BaCoGa₆ (P4/mmm, #123), Zn_Ga (next to 5 Ga), 8.33% Zn
functional: vdW-DF-cx
density of states within about 0.4 eV of the Fermi level: 0.526 states/eV per atom

HfZrN₂ (P6̄m2, #187), (112̄0) face, 6.3 Å film
functional: GGA-PBEsol
work function: 3.9 eV

La₈As₄PSe₃ (R3̄m, #166), Sr_La (next to 3 As and 3 Se), 1 in 16
functional: r2SCAN+D3(BJ)-ATM+SOC
density of states within about 0.4 eV of the Fermi level: 0.317 states/eV per atom

Nb3V8Mo (P3m1), Zr substituting for Nb (next to 4 Nb and 12 V), 1 in 9
functional: r²SCAN
lattice constant a: 5.067 Å
lattice constant c: 8.065 Å
mean distance from the doped site to its 16 nearest neighbours: 3.011 Å
change in volume per atom: 0.710 %